First-principles data

crystal & case & functional & remark & result \\
\hline
a-InGaZnO$_{4}$ (low density, 4.75 g/cc) & O atom (of a hydroxyl; neighbours Zn at 2.02 Å (which has 4 O), In at 2.09 Å (5 O); H at 0.982 Å; 0.98 Å from the defect) at interstitial H (charge -1; as a hydroxyl; nearest metals Zn at 2.4 Å, In at 2.6 Å, In at 2.6 Å, In at 2.9 Å and Zn at 3.2 Å) & DFT-r2SCAN & not checked against measurements; a learned potential made the glass; it may ionize in a larger cell; metals trap two of the electrons, and in HSE06 such forms are almost never as stable as charge +1; without the cell's charged background, about 0.2 eV higher per unit of positive charge; with the core hole its sign may differ & initial-state O 1s core-level binding energy shift relative to the O average in the defect-free film 0.54 eV; initial-state O 1s core-level shift (CLS) from the same atom's binding energy in the pristine structure 0.49 eV \\
a-In–Ga–Zn–O with cation ratio In:Ga:Zn = 3:1:2 & O atom (bonded to 1 In, 1 Ga and 1 Zn; 3.95 Å from the defect) at an O vacancy (charge 0; the missing O was bonded to 3 In and 1 Zn; nearest metals Zn at 1.5 Å, In at 2.0 Å, In at 2.4 Å, In at 2.7 Å and In at 3.4 Å) & DFT-r2SCAN & not checked against measurements; a learned potential made the glass; includes a lasting rearrangement of the glass; with the core hole its sign may differ & initial-state O 1s core-level binding energy shift relative to the O average in the defect-free film -0.03 eV; initial-state O 1s core-level shift (CLS) from the same atom's binding energy in the pristine structure 0.20 eV \\
In$_{2}$O$_{3}$ with an amorphous structure & O atom (neighbours In at 2.08 Å (which has 6 O), In at 2.15 Å (5 O), In at 2.16 Å (5 O), In at 2.26 Å (6 O)), defect-free, quenched sample 1 & DFT-r2SCAN & not checked against measurements; a learned potential made the glass & initial-state O 1s core-level binding energy shift relative to the O average in the defect-free film -0.15 eV \\
a-In–Ga–Zn–O with cation ratio In:Ga:Zn = 2:1:1 & O atom (bonded to 1 In and 2 Ga; 3.08 Å from the defect) at an O vacancy (charge 0; the missing O was bonded to 1 In, 1 Ga and 2 Zn; nearest metals In at 1.5 Å, Ga at 1.8 Å, Zn at 1.8 Å, Zn at 2.8 Å and Ga at 3.7 Å) & DFT-r2SCAN & not checked against measurements; a learned potential made the glass; with the core hole its sign may differ & initial-state O 1s core-level binding energy shift relative to the O average in the defect-free film 0.17 eV; initial-state O 1s core-level shift (CLS) from the same atom's binding energy in the pristine structure 0.00 eV \\